Relaxed structures from a DFT study of these cases:
- an O vacancy with added F near the interface of amorphous Hf0.5Zr0.5O2 on amorphous SiO2
- an O vacancy near the interface of amorphous Hf0.5Zr0.5O2 on amorphous SiO2

They can include metastable forms and reference structures, such as a clean host or a free molecule. Learned potentials proposed many of the starting structures, and made any amorphous part.

A periodic cell (Hf20O149Si35Zr20, charge +2), relaxed in r2SCAN:
224
Lattice="11 0 0 0 11 0 0 0 24.4819" pbc="T T T"
O 6.995 3.662 0.122
Hf 7.986 7.357 0.076
Si 7.946 2.327 0.189
Zr 3.217 10.71 0.282
O 0.676 8.614 0.474
O 1.127 3.261 0.561
Hf 4.272 7.559 0.921
O 6.993 1.209 0.965
O 9.263 2.756 1.079
Zr 10.575 4.656 1.119
O 8.659 5.756 1.3
O 6.192 7.992 1.255
Hf 10.723 10.222 1.267
O 1.494 0.212 1.355
O 8.975 8.66 1.45
Zr 7.231 10.049 1.532
O 3.928 0.815 1.916
O 3.334 9.211 1.972
O 9.054 0.122 2.061
Zr 2.195 2.107 2.068
O 0.504 5.978 2.356
O 4.169 3.276 2.456
O 3.344 6.662 2.482
Hf 5.635 1.887 2.722
Hf 7.777 4.933 2.931
O 0.207 1.694 3.043
O 7.346 2.938 2.985
O 0.183 9.082 3.002
O 5.801 10.771 3.014
Hf 9.235 1.904 3.117
O 9.719 4.154 3.2
Hf 1.645 7.65 3.299
O 1.714 3.658 3.393
O 7.542 9.178 3.401
O 5.853 5.41 3.476
Zr 9.325 8.278 3.538
Zr 3.825 4.949 3.59
Zr 3.686 10.44 3.59
O 2.561 1.056 4.006
O 8.213 6.564 4.081
Zr 0.253 5.059 4.357
O 8.215 0.614 4.475
O 2.132 6.012 4.647
O 10.904 7.168 4.626
O 2.768 8.729 4.588
O 5.358 1.671 4.713
Hf 1.081 2.086 4.967
Zr 6.687 10.146 4.962
O 9.925 2.412 5.265
O 3.798 3.848 5.34
O 7.392 4.335 5.402
O 4.66 10.184 5.366
O 0.265 0.223 5.545
Zr 6.54 6.211 5.461
O 6.156 8.2 5.501
O 9.161 9.008 5.517
O 4.464 6.272 5.587
O 1.176 3.918 5.843
O 9.998 5.291 6
Zr 9.247 0.434 6.184
Hf 4.19 8.287 6.192
Hf 4.376 2.193 6.355
Zr 8.84 3.715 6.532
Zr 9.919 7.338 6.505
Hf 2.7 5.188 6.563
O 2.317 1.541 6.684
O 7.357 10.671 6.87
O 7.965 6.65 7.027
O 0.379 8.587 7.201
Zr 1.252 10.624 7.166
O 8.372 1.891 7.305
O 2.791 9.379 7.387
O 5.861 2.887 7.662
O 0.973 5.914 7.682
O 3.295 6.855 7.699
O 4.738 0.664 7.772
O 3.353 3.748 7.916
O 10.405 0.029 7.993
O 5.078 8.692 8.025
O 0.375 3.137 8.308
O 5.74 5.718 8.303
Zr 6.757 1.012 8.358
O 8.922 4.33 8.548
Hf 1.636 7.731 8.562
Zr 2.068 2.361 8.93
O 2.208 0.33 8.951
Hf 7.731 6.071 8.986
Hf 4.034 10.184 8.987
O 9.752 6.809 9.07
Zr 10.916 4.827 9.19
Hf 5.127 3.943 9.303
Hf 4.796 7.214 9.467
O 6.098 10.475 9.638
O 8.52 1.14 9.791
O 6.87 7.637 9.815
O 3.129 8.433 9.798
O 0.433 9.147 9.843
Zr 10.25 10.932 9.95
O 3.693 2.679 10.16
O 6.918 4.596 10.242
O 1.053 6.498 10.185
O 6.1 2.222 10.252
O 3.892 5.572 10.422
Hf 8.117 2.979 10.628
O 1.487 4.006 10.62
O 0.407 1.364 10.661
O 9.106 9.39 10.838
Zr 10.398 7.709 10.851
O 9.919 3.887 10.96
Zr 7.067 9.381 11.014
O 5.101 8.373 11.31
O 3.971 10.692 11.297
O 8.8 6.602 11.609
Hf 4.453 1.611 11.66
Hf 2.217 5.653 11.749
Hf 0.364 2.885 11.969
Si 4.193 9.338 12.227
O 7.16 10.957 12.224
O 2.645 2.075 12.49
O 8.168 2.38 12.482
O 0.657 7.061 12.502
O 2.855 8.749 12.889
O 7.208 8.155 12.958
O 5.666 1.907 13.148
Si 8.327 6.947 13.102
Si 7.173 1.28 13.163
O 1.018 4.428 13.274
O 3.395 6.052 13.288
O 5.165 9.708 13.501
O 0.393 1.844 13.672
O 9.561 7.702 13.845
Si 1.953 1.505 13.877
O 7.74 5.762 14.009
Si 0.138 7.4 14.03
O 2.173 10.932 13.951
Si 6.199 8.656 14.198
Si 2.263 9.385 14.283
O 0.814 8.754 14.545
O 9.681 4.186 14.579
Si 4.325 6.089 14.602
O 5.418 7.314 14.585
O 7.65 0.91 14.651
O 5.027 4.63 14.736
Si 0.259 4.59 14.766
O 0.41 6.185 15.033
O 2.727 2.212 15.074
Si 8.335 4.846 15.23
O 7.176 9.375 15.259
O 3.202 9.152 15.555
O 7.207 3.821 15.79
Si 7.814 10.802 15.801
O 3.547 6.32 16.013
O 0.74 3.85 16.102
Si 5.593 3.854 16.057
O 4.99 2.364 16.295
O 9.359 10.801 16.299
Si 3.445 1.923 16.496
O 8.787 5.804 16.453
O 3.198 0.396 16.911
O 0.406 1.338 16.979
Si 3.433 9.815 17.017
O 6.994 0.19 17.127
Si 0.989 2.83 17.348
O 5.056 4.668 17.368
Si 4.295 6.108 17.447
O 4.955 9.657 17.432
Si 10.095 0.549 17.55
O 2.595 2.792 17.569
O 5.514 7.136 17.688
Si 8.948 5.729 18.065
O 2.53 9.026 18.087
Si 6.233 10.245 18.178
O 9.209 1.681 18.322
O 8.847 4.205 18.549
O 10.301 6.474 18.524
O 3.211 6.441 18.602
O 7.085 8.951 18.65
O 0.267 3.276 18.727
O 10.412 10.456 18.701
O 7.768 6.452 18.835
Si 6.542 7.443 18.891
Si 9.713 2.996 19.136
Si 2.651 7.857 19.21
O 5.907 0.118 19.488
O 1.212 7.617 19.82
Si 10.684 7.176 19.931
Si 9.846 10.117 20.188
O 5.898 7.182 20.347
O 9.828 8.507 20.305
O 3.616 8.386 20.416
O 8.363 10.694 20.475
Si 6.924 0.391 20.711
O 9.524 2.849 20.748
O 7.084 1.981 20.881
O 10.469 6.107 21.144
Si 4.663 7.533 21.317
O 10.831 10.832 21.27
Si 8.217 2.776 21.71
O 3.872 6.228 21.855
O 7.676 4.244 22.105
O 6.229 10.824 22.051
O 5.3 8.402 22.549
O 0.999 7.487 22.641
Si 0.35 0.286 22.719
O 0.921 1.822 22.71
Si 10.634 6.55 22.697
O 2.521 4.066 22.901
O 5.118 4.159 22.856
Si 3.801 5.092 23.022
O 8.43 1.995 23.144
O 1.654 10.245 23.066
O 9.377 7.404 23.203
Si 6.054 9.7 23.162
Si 6.614 4.579 23.289
Si 1.883 2.767 23.63
Si 1.53 8.631 23.61
O 6.71 6.12 23.685
O 10.791 5.335 23.772
O 7.451 9.344 23.921
O 10.351 10.985 23.929
O 3.102 8.579 24.02
O 2.987 1.767 24.296
O 3.851 5.876 24.435
O 5.194 10.269 24.435

A periodic cell (Hf20O149Si35Zr20, charge +1, net moment 1 μB), relaxed in r2SCAN:
224
Lattice="11 0 0 0 11 0 0 0 24.4819" pbc="T T T"
O 3.829 5.944 -0.002
O 6.998 3.725 0.068
Hf 7.951 7.399 0.111
Si 7.966 2.417 0.167
Zr 3.194 10.812 0.301
O 0.667 8.695 0.453
O 1.095 3.336 0.56
Hf 4.242 7.642 0.948
O 7.026 1.296 0.958
O 9.27 2.847 1.069
Zr 10.563 4.745 1.151
O 6.161 8.052 1.202
Hf 10.732 10.308 1.225
O 1.476 0.331 1.329
O 9 8.787 1.363
O 8.617 5.955 1.525
Zr 7.251 10.139 1.492
O 3.939 0.907 1.917
O 9.095 0.218 2.041
O 3.288 9.297 2.01
Zr 2.239 2.251 2.082
O 0.56 6.051 2.301
O 4.294 3.37 2.437
O 3.395 6.771 2.556
Hf 5.694 1.953 2.716
O 7.39 3.041 3.021
O 0.186 9.173 2.966
O 5.812 10.795 2.959
O 0.274 1.884 3.074
Hf 9.253 1.987 3.116
O 1.913 3.907 3.245
O 9.792 4.223 3.223
Hf 7.824 5.042 3.226
Hf 1.661 7.76 3.338
O 7.503 9.11 3.287
Zr 9.331 8.286 3.397
Zr 3.85 5.008 3.608
Zr 3.702 10.543 3.595
O 5.912 5.498 3.67
O 2.544 1.14 3.97
Zr 0.376 5.101 4.32
O 8.15 0.643 4.371
O 8.32 6.677 4.393
O 10.913 7.204 4.485
O 5.298 1.666 4.654
O 2.168 6.106 4.712
O 2.678 8.863 4.688
Zr 6.706 10.085 4.88
Hf 1.066 1.997 5.047
O 9.939 2.364 5.218
O 9.151 9.124 5.327
O 4.694 10.164 5.311
O 3.92 3.914 5.362
O 7.599 4.42 5.458
O 0.251 0.194 5.608
O 6.15 8.174 5.591
O 1.295 3.885 5.734
O 4.434 6.355 5.686
Zr 6.5 6.184 5.766
O 10.161 5.343 6.029
Zr 9.18 0.402 6.099
Hf 4.151 8.373 6.244
Zr 9.755 7.35 6.289
Hf 4.414 2.2 6.357
Zr 9.059 3.691 6.61
Hf 2.784 5.188 6.6
O 2.413 1.531 6.663
O 7.293 10.69 6.753
O 0.415 8.225 7.119
O 8.402 1.879 7.242
O 8.034 6.714 7.175
Zr 0.894 10.253 7.221
O 4.847 0.553 7.611
O 5.904 2.865 7.611
O 3.331 6.912 7.736
O 2.704 9.482 7.73
O 9.913 10.435 7.819
O 1.185 5.649 7.853
O 0.091 3.08 7.953
O 3.434 3.718 7.964
O 5.034 8.781 8.058
O 5.86 5.737 8.198
Zr 6.808 1.025 8.279
Zr 1.882 2.281 8.625
O 8.878 4.285 8.567
Hf 1.602 7.508 8.657
O 0.994 0.455 8.835
Hf 4.12 10.407 9.04
Zr 10.93 4.636 9.22
Hf 7.88 6.052 9.158
O 9.889 6.631 9.202
Hf 5.183 3.966 9.292
Hf 4.919 7.236 9.346
O 3.413 1.314 9.607
O 6.139 10.497 9.625
O 8.442 1.12 9.721
O 6.901 7.665 9.762
O 0.45 8.938 9.808
Zr 10.198 10.866 9.869
O 3.065 8.064 10.1
O 6.002 2.235 10.156
O 1.399 3.486 10.23
O 6.945 4.572 10.265
O 1.119 6.282 10.319
O 4.09 5.628 10.394
Hf 8.125 2.915 10.671
O 9.137 9.273 10.804
Zr 10.432 7.607 10.944
O 9.915 3.828 10.973
Zr 7.124 9.386 10.988
O 10.768 1.126 11.192
O 5.158 8.376 11.335
O 4.03 10.673 11.335
Hf 4.282 1.769 11.452
O 8.683 6.483 11.499
Hf 2.734 6.665 11.596
Hf 0.441 2.838 12.001
Si 4.324 9.398 12.272
O 7.257 10.858 12.278
O 2.531 2.123 12.426
O 7.935 2.4 12.519
O 0.833 7.152 12.526
O 2.958 8.679 12.852
O 5.478 1.654 12.997
Si 8.316 6.864 13.021
O 7.216 8.084 12.953
Si 7.028 1.206 13.151
O 0.682 4.331 13.372
O 3.5 6.132 13.351
O 9.642 7.674 13.541
O 5.225 9.659 13.6
O 0.427 1.751 13.749
O 2.32 10.889 13.841
Si 1.976 1.462 13.861
O 7.823 5.728 14.031
Si 0.177 7.385 14.005
Si 6.287 8.602 14.24
Si 2.3 9.359 14.25
O 0.844 8.751 14.537
O 7.449 0.921 14.684
Si 4.374 6.103 14.691
O 5.534 7.272 14.717
O 4.992 4.609 14.835
Si 0.146 4.56 14.868
O 2.803 2.146 15.043
O 9.585 4.099 14.976
O 0.266 6.198 15.06
O 7.292 9.337 15.261
Si 8.267 4.91 15.388
O 3.223 9.106 15.527
Si 7.805 10.817 15.79
O 7.143 3.907 15.97
O 3.576 6.364 16.089
Si 5.537 3.845 16.169
O 0.829 3.918 16.18
O 9.365 10.907 16.225
O 5.013 2.322 16.351
Si 3.466 1.868 16.486
O 8.612 6.014 16.532
O 3.223 0.338 16.893
O 0.423 1.366 16.975
Si 3.46 9.764 16.99
O 7.036 0.109 17.171
Si 1.031 2.84 17.371
O 4.982 9.584 17.413
Si 10.085 0.61 17.508
O 4.936 4.611 17.477
Si 4.269 6.091 17.537
O 2.632 2.727 17.576
O 5.54 7.048 17.805
Si 8.937 5.831 18.11
O 2.536 9.005 18.062
Si 6.232 10.189 18.203
O 9.211 1.744 18.29
O 8.956 4.272 18.461
O 10.29 6.603 18.528
O 3.178 6.45 18.674
O 10.36 10.495 18.655
O 0.324 3.255 18.774
O 7.058 8.908 18.75
O 7.791 6.429 19.039
Si 6.541 7.397 19.016
Si 9.744 3.044 19.11
Si 2.64 7.89 19.235
O 5.877 0.111 19.477
O 1.202 7.698 19.862
Si 10.669 7.266 19.956
Si 9.831 10.202 20.165
O 9.823 8.598 20.335
O 3.624 8.449 20.412
O 5.865 7.153 20.456
O 8.345 10.765 20.457
Si 6.894 0.43 20.692
O 9.488 2.916 20.712
O 7.048 2.022 20.855
O 10.435 6.19 21.157
O 10.83 10.945 21.216
Si 4.619 7.591 21.367
Si 8.184 2.83 21.675
O 3.778 6.326 21.912
O 7.616 4.294 22.04
O 6.209 10.874 22.04
O 5.256 8.477 22.578
Si 0.345 0.361 22.682
O 0.92 1.895 22.696
Si 10.587 6.636 22.715
O 0.974 7.547 22.653
O 2.479 4.155 22.92
O 5.076 4.253 22.851
O 1.643 10.313 23.027
O 8.434 2.071 23.115
Si 3.758 5.173 23.061
O 9.336 7.496 23.214
Si 6.025 9.772 23.172
Si 6.591 4.639 23.253
Si 1.854 2.843 23.64
Si 1.521 8.709 23.595
O 6.727 6.173 23.652
O 10.701 5.415 23.789
O 10.335 0.052 23.877
O 7.426 9.409 23.914
O 3.085 8.668 24.035
O 2.986 1.867 24.294
O 5.178 10.373 24.435

A periodic cell (Hf20O149Si35Zr20, charge +1, net moment 1 μB), relaxed in r2SCAN:
224
Lattice="11 0 0 0 11 0 0 0 24.4819" pbc="T T T"
O 7.005 3.719 0.057
Hf 7.953 7.386 0.108
Si 7.959 2.401 0.165
Zr 3.215 10.768 0.275
O 0.671 8.684 0.47
O 1.112 3.318 0.574
O 6.996 1.292 0.941
Hf 4.242 7.593 0.951
O 9.263 2.827 1.068
Zr 10.549 4.715 1.167
O 6.158 8.022 1.209
O 1.498 0.277 1.33
Hf 10.723 10.295 1.267
O 8.986 8.753 1.391
O 8.611 5.91 1.49
Zr 7.243 10.128 1.499
O 3.924 0.887 1.901
O 9.043 0.194 2.019
O 3.329 9.269 1.969
Zr 2.188 2.164 2.075
O 0.572 5.975 2.344
O 4.185 3.363 2.483
O 3.361 6.723 2.547
Hf 5.649 1.956 2.682
O 5.802 10.813 2.95
O 0.199 1.723 3.018
O 7.342 3.048 2.983
O 0.177 9.134 2.98
Hf 9.229 1.978 3.109
O 9.749 4.214 3.222
Hf 7.791 5.035 3.183
Hf 1.63 7.7 3.345
O 7.5 9.159 3.325
O 1.707 3.667 3.441
Zr 9.302 8.289 3.442
O 5.868 5.511 3.63
Zr 3.686 10.498 3.573
Zr 3.877 5.017 3.67
O 2.54 1.085 3.978
O 8.274 6.666 4.349
O 8.174 0.677 4.386
Zr 0.314 5.069 4.391
O 10.895 7.18 4.519
O 5.359 1.675 4.638
O 2.681 8.83 4.646
O 2.148 6.045 4.714
Zr 6.684 10.169 4.9
Hf 1.081 2.097 4.974
O 9.936 2.488 5.225
O 4.663 10.208 5.317
O 3.865 3.887 5.398
O 7.503 4.435 5.439
O 9.171 9.101 5.363
O 0.202 0.286 5.523
O 6.154 8.23 5.568
O 4.433 6.355 5.676
Zr 6.502 6.255 5.752
O 1.231 3.91 5.893
Zr 9.168 0.492 6.143
O 10.107 5.358 6.069
Hf 4.437 2.145 6.327
Hf 4.167 8.401 6.274
Zr 9.785 7.388 6.353
O 2.381 1.559 6.639
Zr 8.935 3.754 6.604
Hf 2.757 5.192 6.636
O 7.274 10.805 6.752
Zr 0.938 10.273 7.036
O 0.471 8.246 7.123
O 8.023 6.757 7.168
O 8.482 1.937 7.34
O 2.76 9.538 7.511
O 5.87 2.924 7.569
O 4.773 0.625 7.687
O 3.341 6.914 7.751
O 9.941 10.403 7.76
O 1.177 5.699 7.891
O 3.403 3.714 8.028
O 5.086 8.778 8.063
O 5.863 5.785 8.196
O 0.185 3.058 8.303
Zr 6.774 1.093 8.379
Zr 1.952 2.213 8.575
O 8.938 4.387 8.566
O 1.042 0.385 8.673
Hf 1.662 7.618 8.686
Hf 4.034 10.327 9.08
Hf 5.206 4.082 9.185
Hf 7.876 6.136 9.168
O 9.89 6.737 9.191
Zr 10.944 4.756 9.266
Hf 4.827 7.289 9.467
O 6.023 10.578 9.734
O 8.437 0.991 9.832
O 3.281 1.263 9.774
O 6.865 7.716 9.775
O 3.17 8.456 9.838
O 0.464 8.996 9.838
Zr 10.226 10.828 9.768
O 6.953 4.635 10.235
O 3.975 5.491 10.341
O 1.122 6.404 10.297
O 5.629 2.445 10.367
Hf 8.067 2.93 10.574
O 1.554 3.844 10.62
O 9.135 9.291 10.78
O 0.081 1.075 11.034
O 9.908 3.756 10.974
Zr 10.467 7.677 10.97
Zr 7.105 9.424 10.994
O 5.15 8.29 11.381
O 8.724 6.478 11.45
O 3.995 10.562 11.459
Hf 4.245 1.537 11.595
Hf 2.266 5.516 11.78
Hf 0.368 2.742 11.968
Si 4.263 9.232 12.344
O 7.293 10.817 12.344
O 7.872 2.38 12.448
O 2.534 2.113 12.51
O 0.864 7.006 12.54
O 7.262 8.076 12.93
Si 8.346 6.853 12.97
O 2.906 8.688 13.012
O 5.472 1.532 13.121
Si 7.056 1.182 13.176
O 3.53 5.976 13.247
O 1.028 4.423 13.263
O 9.686 7.648 13.489
O 5.237 9.59 13.612
O 0.397 1.955 13.838
Si 1.931 1.514 13.948
O 2.077 10.926 13.947
O 7.854 5.715 13.977
Si 0.212 7.346 13.995
Si 6.321 8.564 14.223
Si 2.239 9.39 14.321
Si 4.414 6.031 14.589
O 5.563 7.206 14.639
O 0.804 8.709 14.584
O 7.572 0.918 14.689
O 9.703 4.09 14.65
Si 0.277 4.529 14.75
O 5.068 4.552 14.761
O 0.324 6.142 15.029
O 2.833 2.147 15.097
Si 8.384 4.826 15.248
O 7.323 9.306 15.254
O 3.172 9.21 15.603
O 7.25 3.834 15.847
Si 7.862 10.783 15.784
O 3.592 6.304 15.976
Si 5.64 3.833 16.105
O 0.83 3.868 16.104
O 9.421 10.856 16.248
O 5.062 2.339 16.374
O 8.806 5.842 16.441
Si 3.509 1.914 16.546
O 3.236 0.415 17.033
O 0.47 1.359 16.986
Si 3.447 9.831 17.062
O 7.077 0.1 17.151
Si 1.05 2.853 17.353
O 5.071 4.67 17.388
Si 4.295 6.103 17.434
O 4.981 9.64 17.429
Si 10.139 0.579 17.521
O 2.653 2.822 17.583
O 5.498 7.135 17.726
Si 8.968 5.758 18.053
O 2.53 9.034 18.113
Si 6.254 10.213 18.195
O 9.255 1.711 18.296
O 8.902 4.226 18.513
O 10.302 6.523 18.535
O 3.181 6.43 18.563
O 0.316 3.298 18.729
O 7.058 8.92 18.744
O 10.433 10.478 18.673
O 7.763 6.43 18.831
Si 6.528 7.404 18.935
Si 9.756 3.021 19.117
Si 2.656 7.844 19.207
O 5.921 0.144 19.465
O 1.232 7.601 19.852
Si 10.69 7.205 19.952
Si 9.872 10.163 20.168
O 9.861 8.556 20.308
O 5.895 7.094 20.387
O 3.656 8.382 20.377
O 8.385 10.736 20.437
Si 6.944 0.422 20.684
O 9.544 2.884 20.725
O 7.105 2.011 20.849
O 10.439 6.152 21.169
O 10.849 10.896 21.245
Si 4.665 7.54 21.328
Si 8.23 2.816 21.681
O 3.822 6.283 21.89
O 7.661 4.282 22.038
O 6.257 10.858 22.025
O 5.298 8.454 22.519
Si 0.356 0.333 22.708
O 0.915 1.874 22.71
Si 10.591 6.61 22.724
O 0.972 7.527 22.659
O 5.105 4.218 22.826
O 2.498 4.122 22.913
Si 3.784 5.134 23.044
O 1.659 10.289 23.047
O 8.453 2.054 23.121
Si 6.049 9.746 23.144
Si 6.613 4.626 23.235
O 9.341 7.474 23.215
Si 1.863 2.821 23.644
O 6.732 6.163 23.63
Si 1.524 8.679 23.611
O 10.713 5.396 23.806
O 10.351 0.027 23.907
O 7.434 9.383 23.915
O 3.096 8.615 24.02
O 2.983 1.83 24.288
O 5.184 10.352 24.39
O 3.852 5.901 24.464

A periodic cell (Hf20O149Si35Zr20, charge +2), relaxed in HSE06:
224
Lattice="11 0 0 0 11 0 0 0 24.4819" pbc="T T T"
Si 7.935 2.416 0.146
O 6.968 3.72 0.054
Hf 7.981 7.385 0.08
Zr 3.236 10.794 0.215
O 0.655 8.726 0.404
O 1.126 3.296 0.544
O 6.995 1.303 0.942
Hf 4.282 7.632 0.895
O 9.256 2.845 1.024
Zr 10.587 4.71 1.114
O 6.2 8.035 1.197
Hf 10.753 10.339 1.219
O 1.556 0.277 1.269
O 9.005 8.773 1.344
O 8.675 5.922 1.471
Zr 7.253 10.121 1.455
O 3.958 0.901 1.85
O 3.321 9.257 1.946
O 9.046 0.194 1.964
Zr 2.215 2.144 2.022
O 0.658 5.924 2.28
O 4.229 3.398 2.487
O 3.445 6.734 2.511
Hf 5.676 1.976 2.643
O 0.217 1.661 2.946
O 0.224 9.139 2.902
O 5.819 10.811 2.914
Hf 9.257 1.972 3.032
O 7.373 3.069 2.965
O 9.807 4.199 3.178
Hf 7.875 5.045 3.165
Hf 1.698 7.716 3.262
Zr 9.359 8.311 3.349
O 7.547 9.17 3.281
O 1.702 3.594 3.428
Zr 3.712 10.493 3.512
Zr 3.986 5.069 3.649
O 5.956 5.55 3.644
O 2.557 1.056 3.883
O 8.195 0.673 4.337
Zr 0.41 5.05 4.296
O 8.365 6.704 4.302
O 10.973 7.173 4.39
O 5.41 1.686 4.61
O 2.711 8.821 4.599
O 2.216 6.018 4.663
Zr 6.696 10.157 4.806
Hf 1.147 2.079 4.914
O 10.014 2.431 5.159
O 4.697 10.196 5.239
O 9.322 9.141 5.264
O 3.953 3.928 5.372
O 7.59 4.474 5.422
O 0.307 0.263 5.547
O 6.188 8.24 5.509
O 4.477 6.376 5.625
Zr 6.544 6.283 5.709
O 1.285 3.887 5.895
O 10.189 5.348 5.928
Zr 9.263 0.454 6.014
Zr 9.873 7.369 6.173
Hf 4.188 8.406 6.217
Hf 4.555 2.208 6.298
O 2.527 1.576 6.518
Zr 9.034 3.733 6.504
Hf 2.796 5.195 6.602
O 7.356 10.722 6.677
O 8.136 6.856 7.045
Zr 0.923 10.174 7.049
O 0.485 8.158 7.133
O 8.535 1.89 7.213
O 2.788 9.567 7.485
O 4.88 0.604 7.625
O 6.067 2.814 7.593
O 3.345 6.947 7.675
O 9.937 10.44 7.731
O 3.541 3.687 7.939
O 1.266 5.658 8.034
O 5.995 5.78 7.992
O 5.136 8.784 7.994
Zr 6.879 0.938 8.184
Zr 2.075 2.153 8.406
O 9.152 4.471 8.37
O 0.378 3.056 8.544
O 1.077 0.395 8.608
Hf 1.72 7.608 8.739
Hf 7.932 6.12 8.931
Hf 4.122 10.308 9.027
Hf 5.298 4.108 9.129
Zr 0.016 4.778 9.382
O 9.877 6.696 9.36
Hf 4.915 7.283 9.419
O 8.364 1.216 9.73
O 3.36 1.311 9.694
O 6.144 10.532 9.657
Zr 10.28 10.871 9.711
O 6.963 7.624 9.806
O 3.254 8.465 9.795
O 0.466 9.072 9.75
O 7.134 4.586 10.03
O 4.265 5.508 10.111
O 5.679 2.558 10.452
O 1.15 6.567 10.461
O 9.142 9.4 10.742
Hf 8.015 2.906 10.767
O 1.46 4.078 10.93
O 0.01 1.108 11.023
O 9.834 3.734 11.031
Zr 10.431 7.764 10.962
Zr 7.114 9.374 11.026
O 5.181 8.322 11.342
O 4.013 10.587 11.369
Hf 4.221 1.585 11.563
O 8.92 6.68 11.828
Hf 0.331 2.736 12.033
Hf 1.897 5.653 12.181
Si 4.229 9.251 12.27
O 7.258 10.842 12.299
O 2.492 2.105 12.503
O 7.833 2.384 12.612
O 0.515 7.092 12.764
O 2.858 8.686 12.928
O 7.22 8.14 13.035
O 5.409 1.504 13.104
Si 6.981 1.142 13.223
Si 8.346 6.972 13.283
O 3.416 5.973 13.367
O 0.848 4.446 13.477
O 5.155 9.618 13.567
O 0.375 1.866 13.836
O 2.168 10.914 13.937
Si 1.922 1.488 13.952
O 7.736 5.728 14.095
O 9.467 7.734 14.184
Si 0.039 7.449 14.307
Si 6.199 8.604 14.264
Si 2.275 9.373 14.307
O 5.447 7.241 14.642
O 7.449 0.866 14.733
Si 4.35 6.036 14.684
O 0.828 8.782 14.688
O 5.016 4.569 14.84
O 9.616 4.166 14.869
Si 0.172 4.599 14.989
O 2.769 2.169 15.11
O 0.352 6.199 15.255
O 7.145 9.323 15.348
Si 8.26 4.883 15.391
O 3.238 9.139 15.559
Si 7.752 10.77 15.857
O 7.166 3.847 15.971
O 3.562 6.304 16.079
Si 5.558 3.817 16.182
O 0.78 3.85 16.252
O 9.318 10.849 16.278
O 5.005 2.309 16.375
Si 3.463 1.867 16.541
O 8.646 5.932 16.559
O 3.222 0.343 16.937
O 0.408 1.312 17.015
Si 3.435 9.768 17.034
O 6.986 0.109 17.224
Si 1.019 2.771 17.443
Si 10.061 0.56 17.543
O 4.953 4.597 17.476
Si 4.281 6.075 17.523
O 4.934 9.559 17.507
O 2.62 2.708 17.635
O 5.562 7.025 17.752
Si 8.939 5.783 18.143
O 2.479 9.004 18.07
O 9.204 1.708 18.317
Si 6.205 10.164 18.25
O 8.964 4.232 18.51
O 10.28 6.574 18.544
O 3.2 6.461 18.654
O 7.058 8.883 18.744
O 10.338 10.45 18.683
O 0.32 3.19 18.835
O 7.777 6.394 19.032
Si 6.537 7.372 18.985
Si 9.737 2.995 19.151
Si 2.63 7.882 19.228
O 5.859 0.068 19.532
O 1.205 7.651 19.859
Si 10.675 7.235 19.965
Si 9.819 10.163 20.193
O 5.839 7.135 20.41
O 3.611 8.451 20.4
O 9.834 8.563 20.363
O 8.333 10.722 20.491
Si 6.893 0.411 20.717
O 9.487 2.873 20.747
O 7.046 2.003 20.842
O 10.46 6.151 21.158
O 10.822 10.924 21.221
Si 4.612 7.583 21.333
Si 8.166 2.809 21.677
O 3.774 6.319 21.877
O 7.617 4.278 22.036
O 6.207 10.889 22.076
O 5.272 8.459 22.542
O 0.994 7.537 22.637
Si 0.371 0.366 22.661
O 0.946 1.896 22.653
Si 10.624 6.612 22.704
O 5.079 4.254 22.814
O 2.49 4.149 22.901
Si 3.763 5.171 23.024
O 1.668 10.315 22.991
O 8.395 2.045 23.11
Si 6.585 4.637 23.233
O 9.365 7.456 23.198
Si 6.047 9.738 23.154
Si 1.879 2.831 23.603
O 6.733 6.164 23.645
Si 1.526 8.714 23.563
O 10.754 5.399 23.783
O 10.384 0.091 23.879
O 7.449 9.378 23.885
O 3.091 8.669 23.998
O 3.004 1.84 24.242
O 3.842 5.946 24.436
O 5.212 10.307 24.441
